r2SCAN meta-GGA predicts that TiIrRh intermetallic (P2/c) (SL with (m, n) = (2, 2)) has an avg. distance from Ir to its 12 NNs of 2.731 Å and an avg. distance from Rh to its 12 NNs of 2.730 Å.